Task: estimate the transition-state theory on rev-vdW-DF2//r²SCAN+rVV10 result for the reaction O-H* + Ru(C6H6)(chd) → O-Ru(chd)(C6H6·H)* (Ru(C6H6)(chd) = (benzene)(1,3-cyclohexadiene)ruthenium) on methylated a-SiO2 representing SiOCH, with surface densities of 2.8 nm⁻² for Si-CH3 and 1.4 nm⁻² for OH (1.45 nm² surface unit cell, gas-phase pressure of 10 Pa) (remark: this method missed its lab check on sticking probabilities; a higher saddle may lie on the way; a lower path may exist; one patch of a glass that a learned potential made; the product can fall back, so it assumes a further step that takes 1 s; the slab may have a lower form; with estimated vibrations).
Answer: log10 of the site-normalized net reaction rate in s⁻¹ at 150 °C, with competing channels neglected -17.7, log10 of the site-normalized net reaction rate in s⁻¹ at 250 °C, with competing channels neglected -17.3, log10 of the site-normalized net reaction rate in s⁻¹ at 350 °C, with competing channels neglected -17.1 and log10 of the site-normalized net reaction rate in s⁻¹ at 450 °C, with competing channels neglected -16.9

Q: What does transition-state theory on ωB97M-V//r²SCAN+rVV10 give for the reaction N-H* + HfI4 → N-HfI3* + HI at a full inhibitor layer of acetic acid (bound by AcOH + NH2* → C2H3O2* + NH3; 4.3 per nm²) on a-Si3N4 with 4.3 NH2/nm² and 4.3 NH/nm² (1.16 nm² surface unit cell, gas-phase pressure of 10 Pa) (remark: not checked against measurements; its edge-sharing tetrahedra may be unusually reactive; one patch of a glass that a learned potential made; the slab has a lower form; with estimated vibrations)?
A: The log10 of the site-normalized net reaction rate in s⁻¹ at 150 °C, with competing channels neglected is -7.0, the log10 of the site-normalized net reaction rate in s⁻¹ at 250 °C, with competing channels neglected is -3.2 and the log10 of the site-normalized net reaction rate in s⁻¹ at 350 °C, with competing channels neglected is -1.9.